First-principles data

tetragonal hafnium vanadium nitride (HfV2N) in P4/nmm, in the unit cell of HfTa2N
functional: AM05
net magnetic moment: 0.20 μB per atom